{"compound": "SrCu(OH)4·H2O(10-1) surface", "space_group": "P2/c", "system": "top layer H, then a half layer of O, H, H, SrO, H and 2 O, from the bulk band edges", "method": "r2SCAN meta-GGA", "CBM depth below vacuum [eV]": 2.35}
{"compound": "AgVTeO5(001) surface", "space_group": "P21/c", "system": "top layer 2 O, then V, from the bulk band edges", "method": "HSE06 hybrid DFT", "CBM depth below vacuum [eV]": 3.73}
{"compound": "LiHSeO3", "space_group": "P212121", "system": "(001) surface, ending in O over H, from the bulk band edges", "method": "HSE06 hybrid DFT", "CBM depth below vacuum [eV]": 1.42}
{"compound": "VP2O7(001) surface", "space_group": "P21", "system": "top layer O (out of PO2), then PO (out of PO2) and O, from the bulk band edges", "method": "r²SCAN+U", "CBM depth below vacuum [eV]": 7.85}
{"compound": "Mg5CoO6(131) surface", "space_group": "C2/m", "system": "top layer Mg5CoO6, then Mg5CoO6, from the bulk band edges", "method": "HSE06 hybrid DFT", "CBM depth below vacuum [eV]": 0.57}
{"compound": "BaSr2O3", "space_group": "Immm", "system": "(103) surface, ending in BaSr2O3 over BaSr2O3, from the bulk band edges", "method": "r2SCAN meta-GGA", "CBM depth below vacuum [eV]": 0.48}
{"compound": "ScGa(BO3)2", "space_group": "R-3", "system": "(10-14) surface, ending in O over O and ScGaB2O2, from the bulk band edges", "method": "HSE06 hybrid DFT", "CBM depth below vacuum [eV]": 2.24}
{"compound": "Ta2O5(001) surface", "space_group": "C2", "system": "top layer O, then Ta, from the bulk band edges", "method": "r2SCAN meta-GGA", "CBM depth below vacuum [eV]": 6.77, "observed": "Ta2O5 (phase not stated): electron affinity 3.3 eV"}